Simulation summary

At the r²SCAN level, AgAu₂SrZn₂ in P3̄m1 shows a bulk resistivity at room temperature of 13.6 uOhm cm.
According to r²SCAN, Al₃Nb₂Ru in R3̄m has a bulk resistivity at room temperature of 48.2 uOhm cm.
According to GGA-PBEsol, N₃Sc₂Ti in Immm (keeping the Sc₂ZrN₃ lattice) has a bulk resistivity at room temperature of 28.5 uOhm cm.
According to GGA-PBEsol, NbW₄ in I4/mmm has a bulk resistivity at room temperature of 4.4 uOhm cm.
At the GGA-PBEsol level, AlC₂Hf₅ in P6̄m2 shows a bulk resistivity at room temperature of 35.0 uOhm cm.
At the r²SCAN level, CuInNi₂ in I4̄m2 shows a bulk resistivity at room temperature of 7.2 uOhm cm.
According to GGA-PBEsol, Mo₄V in R3̄m has a bulk resistivity at room temperature of 5.2 uOhm cm.
At the GGA-PBEsol level, NbTiVW in F4̄3m shows a bulk resistivity at room temperature of 25.2 uOhm cm.
At the r²SCAN level, Cu₂GaTi in Fm3̄m shows a bulk resistivity at room temperature of 18.2 uOhm cm.
At the r²SCAN level, Ca2CuAl7 in P4mm shows a bulk resistivity at room temperature of 13.2 uOhm cm.
According to GGA-PBEsol, Al₅PtTi in P4/mmm has a bulk resistivity at room temperature of 28.5 uOhm cm.
According to GGA-PBEsol, AlAsN₂Zr₄ in P6̄m2 (keeping the Ti₄AlAsN₂ lattice) has a bulk resistivity at room temperature of 22.8 uOhm cm.